Calculated properties

With PW91, we obtain for a (10-10)-oriented surface of RuNi intermetallic (No. 166) (5.3 Å film) a work function φ of 4.5 eV.
With DFT (PBEsol), we obtain for Cr substituting for Mn (CrMn) (site 2 of 2) in TiMn2 Laves phase (12.5% Cr) a density of states within about 0.4 eV of the Fermi energy of 1.229 states/eV per atom.
Calculations on a neutral Te-site vacancy (VTe) in ordered AlTe0.5Se0.5 (No. 160) (28-atom cell, from the pure elements) with PET-OMAD-S+D3(BJ) (machine-learned potential) yield a defect formation energy of 1.8 eV.
With DFT (PBEsol), we obtain for Zn4Te3Se (P-43m) (remark: doubtful) an average high-frequency dielectric constant of 8.930 and a polarization-averaged long-wavelength refractive index of 2.988.
With DFT (PBEsol), we obtain for a (010)-oriented surface of β-WP2 (16.7 Å film) a density of states within about 0.2 eV of the Fermi energy of 0.325 states/eV per atom.
With TPSS, we obtain for Pd substituting for Ru (PdRu) in RuCoNiAl3 intermetallic (No. 156) (25% Pd) a density of states within about 0.4 eV of the Fermi energy of 0.467 states/eV per atom.
Calculations on a two-dimensional crystal of ordered GaTe0.5Se0.5 (No. 156) (1 layer) with revPBE+D3(BJ) (remark: doubtful) yield a CBM depth below vacuum of 3.7 eV.
Calculations on the titanium tin fluoride TiSnF8 (No. 65) with DFT-LDA yield a cell volume per atom of 12 Å³ per atom.
Calculations on a (0001) film of Mn3Ir (about 8 Å thick, with Mg for the outermost Mn) with DFT (PBE) yield a work function φ of 4.1 eV.
With DFT (PBEsol), we obtain for B2 AuZn a density of states within about 0.4 eV of the Fermi energy of 0.242 states/eV per atom.
Calculations on a neutral Si-on-Co antisite in IrCoSi4 (R-3m) (24-atom cell, from the pure elements) with DFT (PBE) (remark: doubtful: it includes the strain energy of another functional's geometry) yield a defect formation energy of 2.7 eV.
With DFT (PBE), we obtain for a (110)-oriented surface of gamma-CuI (14.8 Å film) (remark: doubtful: it includes the strain energy of another functional's geometry) an E_surf of 0.1 J/m².
Calculations on KNa (Pm-3m) with DFT (PBE) yield a cell volume per atom of 52 Å³ per atom.
With AM05, we obtain for a neutral Si-site vacancy (VSi) in ordered Ge0.5Si0.5O2 (No. 14) (36-atom cell) (remark: doubtful: the moment doesn't fit the electron count, so bands are partly filled on this k-mesh) a total spin magnetic moment of the cell of 3.433 μ_B and a largest local magnetic moment (spin contribution) of 0.387 μ_B.
With PET-OMat-S (machine-learned potential), we obtain for TaNbTiVSe8 (No. 2) a VRH shear modulus G of 45.66 GPa, an E_Hill of 107.8 GPa, a highest Gamma-point phonon wavenumber of the calculated cell of 277.2 cm^-1, an E_mix (ref. Nb2TiVSe8 and Ta2TiVSe8, both C2/m) of 0.309 meV atom⁻¹, a Hill-averaged Poisson ratio of 0.180 and a polycrystalline longitudinal sound velocity of 4.297 km/s.
With DFT (PBE), we obtain for Cs2SnCl3I3 (No. 42) an E_form of -1.3 eV per atom.
Calculations on ordered MgTe0.25S0.25Se0.5 (No. 121) with PET-MAD-S 1.6 (machine-learned potential) yield a cell volume per atom of 27 Å³ per atom.
Calculations on Cu substituting for Co (CuCo) in palladium cobalt silicide PdCoSi4 (No. 123) (25% Cu) with AM05 yield a density of states within about 0.4 eV of the Fermi energy of 0.297 states/eV per atom.
With DFT (PBEsol), we obtain for a (100)-oriented surface of ordered Mg0.8Zn0.2O (No. 12) (17.2 Å film) a CBM depth below vacuum of 4.0 eV.
Calculations on a neutral Ga-on-In antisite defect (GaIn) in InGaO3 II (30-atom cell, from the pure elements) with WC (remark: doubtful: it includes the strain energy of another functional's geometry) yield a defect formation energy of -0.4 eV.
Calculations on a two-dimensional crystal of Cu2SO4 (No. 70) (3 layers) with r²SCAN+D3(BJ) yield a cleavage energy of 0.6 J/m².
With PW91, we obtain for the manganese tin oxide MnSnO3 (No. 155) (remark: not the ground state) a magnetization M of 1.0 μB/atom.
With HSEsol, we obtain for In substituting for W (InW) (site 2 of 2) in ordered W0.75Mo0.25Se2 (No. 44) (1 in 6) (remark: doubtful) a total spin magnetic moment of the cell of 1 μ_B.
With PBE+D3(BJ), we obtain for Li3AuH4O4 (No. 8) a calculated Eg (direct) of 2.930 eV.